DFT results

1. CdBr2, sheet, two layers, turned 180°, Br over a deeper Br: PBE+D3(BJ) electron affinity 4.1 eV
2. BaSrMn2O6 (space group P-3m1), 2 + 2 superlattice: LDA (remark: not the ground state) net magnetic moment μ 0.6 μB/atom